Simulation summary

Within DFT-PBEsol, monoclinic AlBrPRb (Cc) (+1% biaxial strain in the (100) plane) is found to have a longest distance from Rb to its first shell of neighbours of 3.861 Å and a strain normal to the (100) plane of -0.931 %.
Within DFT-PBE, orthorhombic BrCl$_5$RbTl$_5$ (Pmmm) (-1.6% biaxial strain in the (001) plane) is found to have a longest distance from Rb to its first shell of neighbours of 3.346 Å and a strain normal to the (001) plane of 1.558 %.
orthorhombic Br$_5$IRb$_2$SnSr (Pmmm) (at 0.5 GPa) was studied in DFT-PBEsol, where its longest distance from Rb to its first shell of neighbours equals 4.311 Å and its change in volume equals -2.448 %.
Within DFT-PBE, monoclinic H$_2$NaO$_2$Rb (Pm) (+3% biaxial strain in the (001) plane) (remark: doubtful) is found to have a longest distance from Rb to its first shell of neighbours of 3.629 Å.
Within DFT-PBEsol, CsRb3Se6 (Cm) (-3% biaxial strain in the (001) plane) is found to have a longest distance from Rb to its first shell of neighbours of 4.041 Å and a strain normal to the (001) plane of 3.046 %.
Br3 Cl3 Cs3 K1 Rb2 (Cmm2, No. 35) (ε<sub>biax</sub> = +3.6% in the (010) plane) was studied in DFT-PBE, where its longest distance from Rb to its first shell of neighbours equals 4.490 Å and its strain normal to the (010) plane equals -2.954 %.
Within DFT (LDA), RbYAl8 (C2/m) (+1.5% biaxial strain in the (010) plane) is found to have a longest distance from Rb to its first shell of neighbours of 4.339 Å and a strain normal to the (010) plane of -1.282 %.
Within DFT-PBE, monoclinic rubidium strontium lead bromide Rb$_2$SrPbBr$_6$ (P2$_1$/c) (-3.6% uniaxial strain along [100]) is found to have a longest distance from Rb to its first shell of neighbours of 4.136 Å and a mean transverse strain of 0.902 %.
orthorhombic Cl$_3$I$_3$Rb$_2$Sn$_2$ (Pmmm) (at 1 GPa) was studied in DFT-PBE, where its longest distance from Rb to its first shell of neighbours equals 4.912 Å and its change in volume equals -4.793 %.
Within DFT-PBEsol, RbAuSe (Cmcm) (+3% biaxial strain in the (001) plane) is found to have a longest distance from Rb to its first shell of neighbours of 4.110 Å and a strain normal to the (001) plane of -2.285 %.
Within DFT-PBE, orthorhombic sodium rubidium hydride NaRb$_3$H$_4$ (Pmmm) (+1% uniaxial strain along [010]) is found to have a longest distance from Rb to its first shell of neighbours of 3.088 Å and a mean transverse strain of -0.172 %.